wurtzite Ga0.75Sc0.25N with Gd on 12.5% of the cation sites (stress-free, one quasi-random Ga30Sc12Gd6N48 cell, single domain) was studied in HSE06 (remark: not checked against measurements), where its piezoelectric constant e33 equals 2.01 C/m², its piezoelectric constant e31 equals -0.58 C/m², its piezoelectric constant e15 equals -0.24 C/m² and its piezoelectric constant e31,f of a clamped film equals -1.73 C/m². Within LDA, wurtzite AlN with Sr on 8.33% of the cation sites and Zr on 8.33% of the cation sites (stress-free, one quasi-random Al40Sr4Zr4N48 cell, single domain) (remark: not checked against measurements) is found to have a piezoelectric constant e33 of 1.67 C/m², a piezoelectric constant e31 of -0.65 C/m², a piezoelectric constant e15 of -0.44 C/m² and a piezoelectric constant e31,f of a clamped film of -1.34 C/m². Within r2SCAN, La,Mo-codoped polar orthorhombic HfO2 (Pca2₁) with 6.25% La and 3.12% Mo on the cation sites (stress-free, one quasi-random Hf29La2MoO64 cell, single domain, axis 1 the long one and 3 along the polarization as counted from fluorite) (remark: not checked against measurements) is found to have a piezoelectric constant e33 of -1.70 C/m², a piezoelectric constant e31 of -2.86 C/m², a piezoelectric constant e32 of -1.82 C/m², a piezoelectric constant e15 of -0.41 C/m² and a piezoelectric constant e24 of 0.55 C/m². wurtzite AlN with Yb on 16.7% of the cation sites (stress-free, one quasi-random Al40Yb8N48 cell, single domain) was studied in r2SCAN (remark: not checked against measurements), where its piezoelectric constant e33 equals 1.81 C/m², its piezoelectric constant e31 equals -0.69 C/m², its piezoelectric constant e15 equals -0.32 C/m² and its piezoelectric constant e31,f of a clamped film equals -1.44 C/m². Within PBEsol, Dy-doped polar orthorhombic ZrO2 (Pca2₁) with Dy on 12.5% of cation sites and charge-compensating vacancies on 3.12% of O sites (stress-free, one quasi-random Zr28Dy4O62 cell, single domain, axis 1 the long one and 3 along the polarization as counted from fluorite) (remark: not checked against measurements; a more distorted form of the stress-free polar phase is lower) is found to have a piezoelectric constant e33 of -1.02 C/m², a piezoelectric constant e31 of -0.30 C/m², a piezoelectric constant e32 of -1.14 C/m², a piezoelectric constant e15 of 0.02 C/m² and a piezoelectric constant e24 of 0.82 C/m². polar o-phase HfO2 with Zr replacing 50% of the cations plane by plane, in adjacent cation planes normal to its a axis (stress-free, Hf16Zr16O64 cell, single domain, axis 1 the long one and 3 along the polarization as counted from fluorite) was studied in r2SCAN+rVV10 (remark: not checked against measurements), where its piezoelectric constant e33 equals -1.53 C/m², its piezoelectric constant e31 equals -1.60 C/m², its piezoelectric constant e32 equals -1.67 C/m², its piezoelectric constant e15 equals -0.24 C/m² and its piezoelectric constant e24 equals 0.68 C/m². Within PBEsol, wurtzite GaN with Ca on 12.5% of the cation sites and Sn on 12.5% of the cation sites (stress-free, one quasi-random Ga36Ca6Sn6N48 cell, single domain) (remark: not checked against measurements; the gap is narrow, which makes responses unsure) is found to have a piezoelectric constant e33 of 1.05 C/m², a piezoelectric constant e31 of -0.46 C/m², a piezoelectric constant e15 of -0.31 C/m² and a piezoelectric constant e31,f of a clamped film of -0.84 C/m². wurtzite Al0.75Sc0.25N doped with Si (6.25% of cation sites), charge-compensated by cation vacancies (2.08% of cation sites) ((0001) film at +3% biaxial strain, one quasi-random Al32Sc12Si3N48 cell, single domain) was studied in PBEsol (remark: not checked against measurements; functionals disagree widely), where its piezoelectric constant e33 equals 4.04 C/m². w-Al0.75Sc0.25N with 4.17% As on the anion sublattice (stress-free, one quasi-random Al36Sc12N46As2 cell, single domain) was studied in r2SCAN (remark: not checked against measurements), where its piezoelectric constant e33 equals 1.91 C/m², its piezoelectric constant e31 equals -0.59 C/m², its piezoelectric constant e15 equals -0.24 C/m² and its piezoelectric constant e31,f of a clamped film equals -1.41 C/m². wurtzite GaN with Zn on 8.33% of the cation sites and Ti on 8.33% of the cation sites (stress-free, one quasi-random Ga40Zn4Ti4N48 cell, single domain) was studied in LDA (remark: not checked against measurements), where its piezoelectric constant e33 equals 0.94 C/m², its piezoelectric constant e31 equals -0.46 C/m², its piezoelectric constant e15 equals -0.27 C/m² and its piezoelectric constant e31,f of a clamped film equals -0.75 C/m². Within LDA, erbium-doped wurtzite GaN (25% of cation sites) (stress-free, one quasi-random Ga36Er12N48 cell, single domain) (remark: not checked against measurements) is found to have a piezoelectric constant e33 of 1.64 C/m², a piezoelectric constant e31 of -0.62 C/m², a piezoelectric constant e15 of -0.33 C/m² and a piezoelectric constant e31,f of a clamped film of -1.41 C/m². Within PBEsol, O-deficient orthorhombic Pca2_1 HfO2 with uncompensated vacancies on 3.12% of the O sites ((111) film at +2% biaxial strain, Hf32O62 cell, single domain, axis 1 the long one and 3 along the polarization as counted from fluorite) (remark: not checked against measurements) is found to have a piezoelectric constant e33 of -1.54 C/m², a piezoelectric constant e31 of -2.08 C/m², a piezoelectric constant e32 of -1.53 C/m², a piezoelectric constant e15 of -0.34 C/m² and a piezoelectric constant e24 of 0.70 C/m². Within LDA, Pca2₁ ZrO2 with 12.5% Sc on cation sites and 6.25% F on anion sites (stress-free, one quasi-random Zr28Sc4O60F4 cell, single domain, axis 1 the long one and 3 along the polarization as counted from fluorite) (remark: not checked against measurements) is found to have a piezoelectric constant e33 of -1.45 C/m², a piezoelectric constant e31 of -1.06 C/m², a piezoelectric constant e32 of -1.53 C/m², a piezoelectric constant e15 of -0.20 C/m² and a piezoelectric constant e24 of 0.64 C/m². Within LDA, wurtzite AlN with La on 8.33% of the cation sites ((0001) film at -3% biaxial strain, one quasi-random Al44La4N48 cell, single domain) (remark: not checked against measurements) is found to have a piezoelectric constant e33 of 1.17 C/m², a piezoelectric constant e31 of -0.75 C/m², a piezoelectric constant e15 of -0.73 C/m² and a piezoelectric constant e31,f of a clamped film of -1.13 C/m². Sr-doped polar orthorhombic ZrO2 (Pca2₁) with Sr on 3.12% of cation sites and charge-compensating vacancies on 1.56% of O sites ((001) film at -2% biaxial strain, one quasi-random Zr31SrO63 cell, single domain, axis 1 the long one and 3 along the polarization as counted from fluorite) was studied in LDA (remark: not checked against measurements; functionals disagree widely), where its piezoelectric constant e33 equals -1.30 C/m². Within r2SCAN, Sb-doped polar orthorhombic ZrO2 (Pca2₁) with Sb on 6.25% of cation sites and charge-compensating vacancies on 1.56% of O sites (stress-free, one quasi-random Zr30Sb2O63 cell, single domain, axis 1 the long one and 3 along the polarization as counted from fluorite) (remark: not checked against measurements) is found to have a piezoelectric constant e33 of -1.20 C/m², a piezoelectric constant e31 of -1.78 C/m², a piezoelectric constant e32 of -1.63 C/m², a piezoelectric constant e15 of -0.33 C/m² and a piezoelectric constant e24 of 0.70 C/m². Within r2SCAN, W-substituted orthorhombic Pca2_1 HfO2 (W on 12.5% of cation sites) compensated by vacancies on 6.25% of cation sites (stress-free, one quasi-random Hf26W4O64 cell, single domain, axis 1 the long one and 3 along the polarization as counted from fluorite) (remark: not checked against measurements) is found to have a piezoelectric constant e33 of -1.64 C/m², a piezoelectric constant e31 of -3.09 C/m², a piezoelectric constant e32 of -1.99 C/m², a piezoelectric constant e15 of -0.73 C/m² and a piezoelectric constant e24 of 0.36 C/m². indium-doped wurtzite GaN (8.33% of cation sites) ((0001) film at +3% biaxial strain, one quasi-random Ga44In4N48 cell, single domain) was studied in r2SCAN+rVV10 (remark: not checked against measurements), where its piezoelectric constant e33 equals 1.22 C/m², its piezoelectric constant e31 equals -0.18 C/m², its piezoelectric constant e15 equals -0.16 C/m² and its piezoelectric constant e31,f of a clamped film equals -0.51 C/m². Within r2SCAN+rVV10, w-AlN with Zn at 12.5% of the metal sites and charge-balancing vacancies at 4.17% of the N sites (stress-free, one quasi-random Al42Zn6N46 cell, single domain) (remark: not checked against measurements) is found to have a piezoelectric constant e33 of 1.45 C/m², a piezoelectric constant e31 of -0.55 C/m², a piezoelectric constant e15 of -0.32 C/m² and a piezoelectric constant e31,f of a clamped film of -0.99 C/m². wurtzite Zn0.67Mg0.33O with Sc on 4.17% of the cation sites and compensating vacancies on 2.08% of the cation sites (stress-free, one quasi-random Zn29Mg16Sc2O48 cell, single domain) was studied in LDA (remark: not checked against measurements; functionals disagree widely), where its piezoelectric constant e33 equals 1.87 C/m². polar orthorhombic (Pca21) HfO2 with Ca on 3.12% of the cation sites and compensating vacancies on 1.56% of the O sites ((001) film at -2% biaxial strain, one quasi-random Hf31CaO63 cell, single domain, axis 1 the long one and 3 along the polarization as counted from fluorite) was studied in r2SCAN (remark: not checked against measurements), where its piezoelectric constant e33 equals -0.58 C/m², its piezoelectric constant e31 equals -0.81 C/m², its piezoelectric constant e32 equals -1.44 C/m², its piezoelectric constant e15 equals -0.04 C/m² and its piezoelectric constant e24 equals 0.71 C/m². Within PBEsol, magnesium-doped wurtzite ZnO (50% of cation sites) ((0001) film at +3% biaxial strain, one quasi-random Zn24Mg24O48 cell, single domain) (remark: not checked against measurements) is found to have a piezoelectric constant e33 of 2.43 C/m², a piezoelectric constant e31 of -0.58 C/m², a piezoelectric constant e15 of -0.31 C/m² and a piezoelectric constant e31,f of a clamped film of -3.38 C/m². wurtzite GaN co-doped with Be (8.33% of cation sites) and Si (8.33% of cation sites) (stress-free, one quasi-random Ga40Be4Si4N48 cell, single domain) was studied in r2SCAN+rVV10 (remark: not checked against measurements), where its piezoelectric constant e33 equals 0.65 C/m², its piezoelectric constant e31 equals -0.41 C/m², its piezoelectric constant e15 equals -0.26 C/m² and its piezoelectric constant e31,f of a clamped film equals -0.56 C/m². Within r2SCAN+rVV10, wurtzite AlN co-doped with Be (12.5% of cation sites) and Ge (12.5% of cation sites) (stress-free, one quasi-random Al36Be6Ge6N48 cell, single domain) (remark: not checked against measurements) is found to have a piezoelectric constant e33 of 1.27 C/m², a piezoelectric constant e31 of -0.50 C/m², a piezoelectric constant e15 of -0.27 C/m² and a piezoelectric constant e31,f of a clamped film of -0.84 C/m². wurtzite Al0.67Sc0.33N with Ga on 8.33% of the cation sites ((0001) film at -1% biaxial strain, one quasi-random Al28Sc16Ga4N48 cell, single domain) was studied in r2SCAN (remark: not checked against measurements), where its piezoelectric constant e33 equals 1.99 C/m², its piezoelectric constant e31 equals -0.72 C/m², its piezoelectric constant e15 equals -0.31 C/m² and its piezoelectric constant e31,f of a clamped film equals -1.81 C/m². Within r2SCAN, Be-doped polar orthorhombic Hf0.5Zr0.5O2 (Pca2₁) with Be on 3.12% of cation sites and charge-compensating vacancies on 1.56% of O sites (stress-free, one quasi-random Zr16Hf15BeO63 cell, single domain, axis 1 the long one and 3 along the polarization as counted from fluorite) (remark: not checked against measurements) is found to have a piezoelectric constant e33 of -1.21 C/m², a piezoelectric constant e31 of -1.61 C/m², a piezoelectric constant e32 of -1.52 C/m², a piezoelectric constant e15 of -0.24 C/m² and a piezoelectric constant e24 of 0.67 C/m². wurtzite AlN co-doped with Ga (16.7% of cation sites) and La (16.7% of cation sites) (stress-free, one quasi-random Al32Ga8La8N48 cell, single domain) was studied in LDA (remark: not checked against measurements), where its piezoelectric constant e33 equals 1.31 C/m², its piezoelectric constant e31 equals -0.60 C/m², its piezoelectric constant e15 equals -0.57 C/m² and its piezoelectric constant e31,f of a clamped film equals -1.06 C/m². Within LDA, zinc-doped wurtzite BeO (4.17% of cation sites) (stress-free, one quasi-random Be46Zn2O48 cell, single domain) (remark: not checked against measurements) is found to have a piezoelectric constant e33 of 0.49 C/m², a piezoelectric constant e31 of -0.28 C/m², a piezoelectric constant e15 of -0.14 C/m² and a piezoelectric constant e31,f of a clamped film of -0.39 C/m². Within r2SCAN, wurtzite AlN alloyed with Sc at 33.3% of cation sites, where Sc-containing and Sc-free basal cation planes alternate (stress-free, Al32Sc16N48 cell, single domain) is found to have a piezoelectric constant e33 of 1.88 C/m², a piezoelectric constant e31 of -0.60 C/m², a piezoelectric constant e15 of -0.28 C/m² and a piezoelectric constant e31,f of a clamped film of -1.59 C/m². wurtzite GaN co-doped with Mg (8.33% of cation sites) and Ti (8.33% of cation sites) ((0001) film at -2% biaxial strain, one quasi-random Ga40Mg4Ti4N48 cell, single domain) was studied in LDA (remark: not checked against measurements), where its piezoelectric constant e33 equals 0.72 C/m², its piezoelectric constant e31 equals -0.65 C/m², its piezoelectric constant e15 equals -0.39 C/m² and its piezoelectric constant e31,f of a clamped film equals -0.87 C/m². Within LDA, Te-substituted Pca2₁ HfO2, 12.5% of cation sites (stress-free, one quasi-random Hf28Te4O64 cell, single domain, axis 1 the long one and 3 along the polarization as counted from fluorite) (remark: not checked against measurements; functionals disagree widely) is found to have a piezoelectric constant e33 of -0.98 C/m². wurtzite GaN with Lu on 25% of the cation sites (stress-free, one quasi-random Ga36Lu12N48 cell, single domain) was studied in HSE06 (remark: not checked against measurements), where its piezoelectric constant e33 equals 1.50 C/m², its piezoelectric constant e31 equals -0.54 C/m², its piezoelectric constant e15 equals -0.28 C/m² and its piezoelectric constant e31,f of a clamped film equals -1.21 C/m².